## OsNiScH₆ in F-43m
r2SCAN meta-GGA results
calculated smallest direct band-gap energy Eg,dir: 0.61 eV

## TiCu₃TlSe₄ in P-43m
r2SCAN+rVV10 results
calculated smallest direct band-gap energy Eg,dir: 1.94 eV

## LaFrO₂ in P6₃/mmc
HSE06 hybrid DFT results
calculated smallest direct band-gap energy Eg,dir: 4.13 eV
calculated density: 7.52 g/cm³
E_compound − E_competing phases: -14 meV/atom

## GaIrVLi in F-43m
HSE06 hybrid DFT results
calculated smallest direct band-gap energy Eg,dir: 1.20 eV